Computed values

Au<sub>3</sub>Mg<sub>4</sub> [I4/mmm] by PBEsol+SOC -> DOS within ~0.2 eV of E<sub>F</sub> 0.328 states/eV per atom
AsClSe [P2<sub>1</sub>/m] by HSEsol -> calculated E<sub>g</sub> 1.61 eV
AlCuPtRu [F-43m] by HSE06 (remark: doubtful) -> atomic volume 14.1 Å3/atom
RhTeZn [F-43m], on the lattice of MnRhTe by SevenNet-l3i5 (machine-learned potential) -> polycrystalline P-wave velocity 4.007 km/s, v<sub>t</sub> (polycrystal) 1.656 km/s, θ<sub>D</sub>^el 206.9 K
C<sub>10</sub>H<sub>24</sub>P<sub>2</sub>O<sub>4</sub> [C2/m] by HSE06+D3(BJ) -> calculated E<sub>g</sub> 4.89 eV
AlSe, 2D slab, -1% biaxial strain in its plane by PBEsol -> energy relative to the unstrained structure 2.077 meV per atom, average in-plane stress σ<sub>2D</sub> (+ tensile, − compressive) -0.981 N/m
MnNb<sub>2</sub>Zr [P4/mmm], +4.5% uniaxial strain along [110], other dimensions held by vdW-DF2 -> DOS within ~0.2 eV of E<sub>F</sub> 1.072 states/eV per atom, average Fermi velocity 3.331 10⁵ m/s, energy relative to the unstrained structure 18.81 meV per atom, uniaxial stress (tension positive) 7.254 GPa
Ag<sub>2</sub>S<sub>2</sub>SnTe [Cmc2<sub>1</sub>], +0.5% uniaxial strain along [100] by MACE-MPA-0 (machine-learned potential) -> energy relative to the unstrained structure 0.069 meV per atom, uniaxial stress (tension positive) 0.169 GPa
Cl<sub>2</sub>HgPb<sub>2</sub>S<sub>2</sub> [C2/m] by HSE06 -> calculated smallest direct gap 3.068 eV
GdOSn [P4/nmm] by optB86b-vdW+U -> net magnetization 2.34 μ_B/atom
LiY2RuO6 [P21/c] by EV93 -> net magnetization 0.30 μ_B/atom
Mn<sub>3</sub>N [P6<sub>3</sub>22], +1.6% biaxial strain in the (10-10) plane by PBEsol (remark: doubtful) -> DOS within ~0.2 eV of E<sub>F</sub> 1.310 states/eV per atom, spin polarisation near the Fermi level 8.96 %, maximum site-projected spin moment 1.457 μB, energy relative to the unstrained structure 4.612 meV per atom, average in-plane stress (σ<sub>xx</sub> + σ<sub>yy</sub>)/2 (tensile > 0) 4.399 GPa
Cd<sub>3</sub>SeSnTe<sub>3</sub> [R3m] by LDA -> DOS within ~0.2 eV of E<sub>F</sub> 0.179 states/eV per atom
FeI<sub>3</sub>Rb [P6<sub>3</sub>/mmc], spins up-up-down-down by PBEsol -> net magnetization 0.00 μ_B/atom
CaZn7O8 [P3m1] by vdW-DF-cx -> electron effective mass m* 0.20 mₑ
CoGaIrV [F-43m] by LDA -> DOS within ~0.2 eV of E<sub>F</sub> 0.655 states/eV per atom, average Fermi velocity 1.677 10⁵ m/s, spin polarisation near the Fermi level 86.94 %, maximum site-projected spin moment 1.191 μB
Ba<sub>2</sub>CaO<sub>6</sub>Re [I4/m] by PBEsol+SOC -> DOS within ~0.2 eV of E<sub>F</sub> 0.455 states/eV per atom
BrClO<sub>2</sub>Rb<sub>6</sub> [Cmmm] by HSE06 -> formation energy -1.33 eV/atom
CrHfNi<sub>6</sub> [Pmm2] by PBEsol -> ρ<sub>calc</sub> 10.46 g cm⁻³, average nearest-neighbour interatomic distance 2.428 angstrom, a-axis lattice constant 4.086 angstrom, b-axis length 5.100 angstrom, c lattice constant 4.438 angstrom, average Hf-site bond length (12 nearest neighbors) 2.590 angstrom
NaCdF3 [Pm-3m] by PBEsol+D3(BJ) -> atomic volume 16.2 Å3/atom
H<sub>3</sub>O<sub>4</sub>P [Cm], at 2 GPa by HSE06+D3 -> calculated smallest direct gap 8.370 eV
C<sub>4</sub>Cl<sub>6</sub> [C2/m], at 1.5 GPa by DD-RSH-CAM -> calculated smallest direct gap 7.804 eV
Cu<sub>5</sub>Ti [F-43m] by PBEsol -> Hill-averaged Poisson ratio 0.311, polycrystalline P-wave velocity 5.569 km/s, v<sub>t</sub> (polycrystal) 2.915 km/s, θ<sub>D</sub>^el 420.1 K
AlCo<sub>7</sub> [Fm-3m] by SevenNet-l3i5 (machine-learned potential) -> atomic volume 11.0 Å3/atom
Hg<sub>7</sub>S<sub>2</sub>Se<sub>2</sub>Te<sub>3</sub> [R3m] by PET-OMat-S+D3(BJ) (machine-learned potential) -> bulk modulus B 44 GPa
hexagonal GaMn<sub>3</sub>, at 4 GPa by PBEsol (remark: not the ground state) -> atomic volume 11.3 Å3/atom
GaInN<sub>4</sub>ScY [Pm] by AM05 (remark: doubtful: it includes the strain energy of another functional's geometry) -> formation energy -0.83 eV/atom
Br<sub>4</sub>Cs<sub>2</sub>I<sub>2</sub>Sn [I4/mmm] by BLYP (remark: without LO-TO splitting) -> maximum zone-center phonon frequency (no LO-TO splitting) 172 cm-1
Ti3VAl2N2 [P-3m1], P-3m1 order with 0% unlike pairs by TASK -> calculated E<sub>g</sub> 0.00 eV
Al<sub>5</sub>Co<sub>4</sub>Mo [P4/mmm], +2.4% biaxial strain in the (001) plane by r²SCAN (remark: doubtful) -> energy relative to the unstrained structure 13.86 meV per atom
C<sub>6</sub>H<sub>4</sub>ClBi<sub>3</sub> [P-1] by PET-MAD-S 1.6+D3(BJ) (machine-learned potential) -> atomic volume 17.2 Å3/atom
IrNi<sub>2</sub>Ta [P4/mmm], on the lattice of TaCoNi2 by r²SCAN -> bulk modulus B 413 GPa